| Formula | Space group | Case | Theory | Result | lab value |
|---|---|---|---|---|---|
| Sr₂MnCrO₆ | P4/mmm | - | PBE | density 5.510 g/cc; average nearest-neighbor distance ⟨dNN⟩ 2.077 Å; unit-cell parameter a 3.835 Å; unit-cell edge length c 7.748 Å; ⟨dNN⟩ (Cr site, 6-fold coordination) 1.924 Å | - |
| LiMgAgSn | F-43m | - | PBEsol | density 5.847 g/cc; average nearest-neighbor distance ⟨dNN⟩ 2.876 Å; unit-cell parameter a 6.641 Å; ⟨dNN⟩ (Ag site, 8-fold coordination) 2.876 Å | - |
| Al₂B₄N₅As | P-3m1 | - | PBE+D3(BJ) | density 2.909 g/cc; average nearest-neighbor distance ⟨dNN⟩ 1.825 Å; unit-cell parameter a 2.540 Å; unit-cell edge length c 24.73 Å; ⟨dNN⟩ (As site, 12-fold coordination) 2.784 Å | - |
| ordered In₀.₅Al₀.₅N | R3m | - | PBEsol | density 5.468 g/cc; average nearest-neighbor distance ⟨dNN⟩ 1.951 Å; unit-cell parameter a 3.301 Å; unit-cell edge length c 16.39 Å; ⟨dNN⟩ (Al site, 4-fold coordination) 1.953 Å | - |
| Sn₂Sb₂O₅ | P-3m1 | - | rVV10 | density 6.249 g/cc; average nearest-neighbor distance ⟨dNN⟩ 2.397 Å; unit-cell parameter a 3.596 Å; unit-cell edge length c 13.31 Å; ⟨dNN⟩ (Sn site, 6-fold coordination) 2.542 Å | - |
| HfVO₄ | I-4m2 | - | PBE | density 6.451 g/cc; average nearest-neighbor distance ⟨dNN⟩ 1.969 Å; unit-cell parameter a 3.874 Å; unit-cell edge length c 10.06 Å; ⟨dNN⟩ (V site, 6-fold coordination) 1.963 Å | - |
| InHgAsS₃ | Cc | - | PBE | density 5.069 g/cc; average nearest-neighbor distance ⟨dNN⟩ 2.430 Å; unit-cell parameter a 7.053 Å; ⟨dNN⟩ (In site, 4-fold coordination) 3.090 Å | - |
| BiSbS₃ | Immm | - | r²SCAN | density 5.582 g/cc; average nearest-neighbor distance ⟨dNN⟩ 2.629 Å; unit-cell parameter a 4.559 Å; length of lattice vector b 4.993 Å; unit-cell edge length c 22.32 Å; ⟨dNN⟩ (S site, 6-fold coordination) 3.001 Å | - |
| In₂AlP₃ | P3m1 | - | PBEsol | density 4.090 g/cc; average nearest-neighbor distance ⟨dNN⟩ 2.450 Å; unit-cell parameter a 4.058 Å; unit-cell edge length c 9.949 Å; ⟨dNN⟩ (P site, 4-fold coordination) 2.487 Å | - |
| cubic perovskite PbTiO₃ | - | - | PBEsol | density 8.345 g/cc; average nearest-neighbor distance ⟨dNN⟩ 2.123 Å; unit-cell parameter a 3.921 Å; ⟨dNN⟩ (Pb site, 12-fold coordination) 2.773 Å | a = 3.96 Å (cubic perovskite); PbTiO3 (P4mm): density 7.9 g/cm³ (single crystal) |
| Mg2PI | R3m | - | PBE+D3(BJ) | density 2.951 g/cc; average nearest-neighbor distance ⟨dNN⟩ 2.534 Å; unit-cell parameter a 4.285 Å; unit-cell edge length c 21.92 Å; ⟨dNN⟩ (I site, 3-fold coordination) 2.903 Å | - |
| TaVCo4 | F-43m | -1.2% uniaxial strain along [001] | PBEsol | density 11.20 g/cc; average nearest-neighbor distance ⟨dNN⟩ 2.421 Å; shortest V–neighbor distance in the first coordination shell 2.679 Å; d_max from V to its first coordination shell 2.824 Å; average Poisson strain 0.393 % | - |
| CdMgS2 | P3m1 | - | PBEsol | density 3.523 g/cc; average nearest-neighbor distance ⟨dNN⟩ 2.474 Å; unit-cell parameter a 4.079 Å; unit-cell edge length c 13.14 Å; ⟨dNN⟩ (Mg site, 4-fold coordination) 2.459 Å | - |
| LaAlSc₂O₆ | P-3m1 | - | PBEsol | density 4.507 g/cc; average nearest-neighbor distance ⟨dNN⟩ 2.088 Å; unit-cell parameter a 3.487 Å; unit-cell edge length c 12.31 Å; ⟨dNN⟩ (Al site, 6-fold coordination) 2.163 Å | - |
| ThAu₂ | P6/mmm | - | r²SCAN | density 15.23 g/cc; average nearest-neighbor distance ⟨dNN⟩ 2.923 Å; unit-cell parameter a 4.776 Å; unit-cell edge length c 3.454 Å; ⟨dNN⟩ (Au site, 3-fold coordination) 2.757 Å | a = 4.74, c = 3.402 Å (AlB2 type) |
| HfGe3O8 | Immm | - | PBE | density 6.867 g/cc; average nearest-neighbor distance ⟨dNN⟩ 1.929 Å; unit-cell parameter a 6.013 Å; length of lattice vector b 6.423 Å; unit-cell edge length c 6.566 Å; ⟨dNN⟩ (Hf site, 6-fold coordination) 2.055 Å | - |